- [Si(C₆H₄O₂)₂(OH)₂]²⁻ dianion in the aqueous phase, octahedral, singlet, ligand bound by 4 phenolic O; ligand, in any protonation state: catecholate: ωB97M-V/SMD//B3LYP-D4 with no outer waters intrinsic atomic orbital charge on Si 1.80 e, mean intrinsic atomic orbital charge per catecholate ligand -1.31 e, mean intrinsic atomic orbital charge per hydroxide ligand -0.59 e, intrinsic atomic orbital charge on the most positive H 0.379 e
- aqueous [SiF₃(OH)₂]⁻ ion, TBP geometry, singlet: ωB97M-V/SMD//B3LYP-D4 with no outer waters intrinsic atomic orbital charge on Si 2.00 e, mean intrinsic atomic orbital charge per F ligand -0.65 e, mean intrinsic atomic orbital charge per hydroxide ligand -0.53 e, intrinsic atomic orbital charge on the most positive H 0.406 e
- aqueous [Si(C2O4)(OH)3]⁻, trigonal bipyramidal, singlet, ligand bound by 2 carboxyl O; ligand, in any protonation state: oxalate: ωB97M-V/SMD//B3LYP-D4 with no outer waters intrinsic atomic orbital charge on Si 1.90 e, intrinsic atomic orbital charge on the oxalate ligand -1.33 e, mean intrinsic atomic orbital charge per hydroxide ligand -0.52 e, intrinsic atomic orbital charge on the most positive H 0.411 e
- aqueous [Si(C₃H₂O₄)(OH)₃]⁻ ion, trigonal bipyramidal, singlet, ligand bound by 2 carboxyl O; ligand, in any protonation state: malonate: ωB97M-V/SMD//B3LYP-D4 with no outer waters intrinsic atomic orbital charge on Si 1.88 e, intrinsic atomic orbital charge on the malonate ligand -1.29 e, mean intrinsic atomic orbital charge per hydroxide ligand -0.53 e, intrinsic atomic orbital charge on the most positive H 0.408 e
- aqueous [Si(C6H5O7)(OH)3]²⁻, trigonal bipyramidal, singlet, ligand bound by 1 alcohol O and 1 carboxyl O, protonated at carboxyl O; ligand, in any protonation state: citrate: ωB97M-V/SMD//B3LYP-D4 with no outer waters intrinsic atomic orbital charge on Si 1.87 e, intrinsic atomic orbital charge on the citrate ligand -2.24 e, mean intrinsic atomic orbital charge per hydroxide ligand -0.54 e, intrinsic atomic orbital charge on the most positive H 0.406 e
- aqueous [Si(C₂H₃O₂)₂(OH)₃]⁻ ion, trigonal bipyramidal, singlet, ligand bound by 2 carboxyl O; ligand, in any protonation state: acetate: ωB97M-V/SMD//B3LYP-D4 with no outer waters intrinsic atomic orbital charge on Si 1.86 e, mean intrinsic atomic orbital charge per acetate ligand -0.60 e, mean intrinsic atomic orbital charge per hydroxide ligand -0.55 e, intrinsic atomic orbital charge on the most positive H 0.406 e
- [Si(C₆H₅O)(OH)₃] dissolved in water, tetrahedral, singlet, ligand bound by 1 phenolic O; ligand, in any protonation state: phenolate: ωB97M-V/SMD//B3LYP-D4 with no outer waters intrinsic atomic orbital charge on Si 1.96 e, intrinsic atomic orbital charge on the phenolate ligand -0.51 e, mean intrinsic atomic orbital charge per hydroxide ligand -0.48 e, intrinsic atomic orbital charge on the most positive H 0.429 e
- [SiF₄(OH)₂]²⁻ dianion in the aqueous phase, octahedral, spin multiplicity 1: ωB97M-V/SMD//B3LYP-D4 with no outer waters intrinsic atomic orbital charge on Si 1.94 e, mean intrinsic atomic orbital charge per F ligand -0.68 e, mean intrinsic atomic orbital charge per hydroxide ligand -0.62 e, intrinsic atomic orbital charge on the most positive H 0.375 e
- [Si(C₆H₅O₂)(OH)₃] dissolved in water, tetrahedral, singlet, ligand bound by 1 phenolic O, protonated at phenolic O; ligand, in any protonation state: catecholate: ωB97M-V/SMD//B3LYP-D4 with no outer waters intrinsic atomic orbital charge on Si 1.95 e, intrinsic atomic orbital charge on the catecholate ligand -0.47 e, mean intrinsic atomic orbital charge per hydroxide ligand -0.49 e, intrinsic atomic orbital charge on the most positive H 0.430 e
- aqueous [Si(C₂H₄NO₂)₂(OH)₃]⁻ ion, trigonal bipyramidal, singlet, ligand bound by 2 amine N; ligand, in any protonation state: glycinate: ωB97M-V/SMD//B3LYP-D4 with no outer waters intrinsic atomic orbital charge on Si 1.83 e, mean intrinsic atomic orbital charge per glycinate ligand -0.59 e, mean intrinsic atomic orbital charge per hydroxide ligand -0.55 e, intrinsic atomic orbital charge on the most positive H 0.414 e
- aqueous [Si(C2H3NO2)(OH)3]⁻, trigonal bipyramidal, singlet, ligand bound by 1 O on N and 1 carbonyl O; ligand, in any protonation state: acetohydroxamate: ωB97M-V/SMD//B3LYP-D4 with no outer waters intrinsic atomic orbital charge on Si 1.84 e, intrinsic atomic orbital charge on the acetohydroxamate ligand -1.19 e, mean intrinsic atomic orbital charge per hydroxide ligand -0.55 e, intrinsic atomic orbital charge on the most positive H 0.401 e
- aqueous [Si(C6H4O2)3]²⁻, octahedral, singlet, ligand bound by 6 phenolic O; ligand, in any protonation state: catecholate: ωB97M-V/SMD//B3LYP-D4 with no outer waters intrinsic atomic orbital charge on Si 1.79 e, mean intrinsic atomic orbital charge per catecholate ligand -1.26 e